Simulation summary

| formula | symmetry | system | method | remark | result |
|---|---|---|---|---|---|
| Ga3P2As | P3m1, #156 | Sn substituting for Ga (site 2 of 6), site fraction 1/24 | PBEsol+D3(BJ) | - | computed gap between filled and empty levels 0.000 eV |
| SrAuAg | Pnma, #62 | Ca substituting for Sr, site fraction 1/8 | r2SCAN | - | substitution energy 0.11 eV |
| CrSbSe (001) surface | P213, #198 | slab thickness = 9.4 Å | HSE06 | - | largest spin moment on one atom 3.420 μB |
| Sr5SnS6 | C2/m, #12 | - | HSE06 | - | density 3.816 g/cm³; mean distance to the nearest neighbour 2.993 Å; lattice constant a 7.363 Å; lattice constant b 12.76 Å; lattice constant c 7.363 Å; β of the conventional cell 109.5 ° |
| Sn3Cu2Ag | R-3c, #167 | - | r2SCAN-L | - | density of states within about 0.4 eV of the Fermi level 0.358 states/eV per atom |
| VSiTe | P4/nmm, #129 | two-dimensional (2D) nanosheet, 3 monolayers | HSE06+D3(BJ) | - | density of states within about 0.2 eV of the Fermi level 0.399 states/eV per atom |
| Cd5STe4 | Cm, #8 | - | evGW0@r2SCAN | - | computed widest gap near the Fermi level 1.360 eV; computed gap between filled and empty levels 1.360 eV |
| Mg2Pd | I4/mcm | (101) surface, 10.5 Å film | LDA | doubtful: it includes the strain energy of another functional's geometry | surface energy 1.20 J/m2 |
| Ti8Sn | I4/mmm, #139 | neutral C interstitial, 27-atom supercell, Sn-rich conditions | PET-OMAD-S (machine-learned potential) | - | defect formation energy -1.53 eV |
| trirutile ZnTa2O6 | - | C substituting for O (site 1 of 2), with 4.17% carbon | HSE06 | - | lattice constant a 4.759 Å; lattice constant c 9.237 Å; mean distance from the doped site to its 3 nearest neighbours 2.143 Å; change in volume per atom 1.117 % |
| Ca3CuRhO6 | C2/c, #15 | neutral Li interstitial, 44-atom supercell | r2SCAN | doubtful: the cells may be in different spin or electronic states, so their differences needn't come from the stated change | net spin moment of the cell 6.986 μB; largest spin moment on one atom 0.604 μB |
| Zr2Ag3 (110) surface | I4/mmm, #139 | slab thickness = 9.5 Å | HSE06 | - | density of states within about 0.2 eV of the Fermi level 0.563 states/eV per atom |